Task: estimate the r2SCAN result for Ta diffusion by exchange with a vacancy in MoN (molybdenum mononitride) (Pnma) (substituting for Mo, with an Mo vacancy partner, cell setting b < c < a).
Answer: QTAIM (Bader) net atomic charge of Ta at the saddle point 2.11 e, m_Ta at the TS 0.01 μ_B, defect relaxation volume in the saddle-point configuration -0.2 Å^3, d_min(Ta-N) at the TS 2.08 Å and d_min(Ta-Mo) at the TS 2.70 Å

Q: What does r2SCAN on r2SCAN+rVV10 geometries give for a Ta atom (bonded to 5 Cl, and to As of the surface) of intact adsorbed TaCl5 on bare GaAs (110) substrate (θ = 0.74 nm⁻²) (remark: less sure, as electrons probably drifted into a level that the hole pulls down)?
A: The Bader charge of Ta with the core hole (hole charge included) is 1.99 e and the change in adsorbate Bader electron population from the ground state to the core-hole state (overestimates electron transfer) is 0.74.

Q: What does r2SCAN on r2SCAN+rVV10 geometries give for a surface Ta atom (bonded to 5 N, and to Co of the adsorbate; 0.6 Å below the adsorbate-free surface's top heavy atom; one of 2 alike) beside intact adsorbed CoCp2 on uncovered, distorted (100) face of TaN in its cubic phase (θ = 0.65 nm⁻²) (remark: the thin slab distorts; the surface is metastable, as it has a lower form; partly dissociated, with a bond stretched by over 18%)?
A: The ground-state q_Bader(Ta) is 1.81 e, the Bader charge of Ta with the core hole (hole charge included) is 1.30 e and the initial-state Ta 4f7/2 CLS range over like atoms (max − min) is 0.07 eV.

Q: What does r2SCAN give for Ta replacing Si in TiSi (titanium monosilicide) (Pnma)?
A: The net Bader charge of tantalum is -0.36 e, the Ta site moment, m(Ta) is 0 μ_B, the relaxation volume ΔV_rel is 10.0 Å^3, the minimum Ta-Si distance is 2.56 Å and the minimum Ta-Ti distance is 2.56 Å.